Simulation summary

r²SCAN+U gives Mn₂CrTaO₆ (space group R3) a calculated energy band gap of 3.06 eV.